Simulation summary

When the etch step (*Si)SiF3 + HF(g) → *SiH + SiF4(g) (HF breaking the last Si-Si back bond; once the site has reacted with 2 HF) on hydrogen-terminated silicon (110) with one Si-H bond per top-layer atom (1.25 nm² surface cell) is calculated with transition-state theory on rev-vdW-DF2//r2SCAN+rVV10 (remark: r2SCAN+rVV10 missed its lab check on barriers), the log base 10 of the number of barrier crossings per second per open site from the gas at 25 °C and 1 Torr is -19.4, the log base 10 of the number of barrier crossings per second per open site from the gas at 250 °C and 1 Torr is -10.0, the log base 10 of the number of barrier crossings per second per open site from the gas at 600 °C and 1 Torr is -4.9, the log10 of the elementary-step rate constant in s⁻¹ from the adsorbed state at T = 25 °C is -13.1 and the log10 of the elementary-step rate constant in s⁻¹ from the adsorbed state at T = 250 °C is -2.7.